LDA predicts that SrFe2ZrO6 in No. 155 has a largest atomic spin magnetic moment of 3.595 μB.
PBE gives a 2D form of HfPtSe4 a calculated direct band gap of 0.950 eV.
PBEsol gives Ce3ZrO8 in C2/c an E − E(P4/mmm) of -6.43 meV atom⁻¹.
PBE+D3(BJ) predicts that ordered TiS1.25Se0.75 in No. 156 (P3m1 order with 25% unlike pairs) has a mean atomic volume of 19.3 A^3/atom.